Calculated properties

According to HSE03, SnPb2GeSe4 [P4/mmm, No. 123] (remark: doubtful: it includes the strain energy of another functional's geometry) has a mixing enthalpy with respect to Pm-3m SnPb3Se4 and Pm-3m SnGe3Se4 of 34.47 meV/atom.
At the PBE level, the (0001) surface plane of hcp Ni (8.0 Å thick film) (remark: doubtful: it includes the strain energy of another functional's geometry) shows a specific surface energy of 1.8 J m⁻². In experiments on Ni (Fm-3m), the mean surface energy is 1.9 J/m² (solid-vapour, near melting point).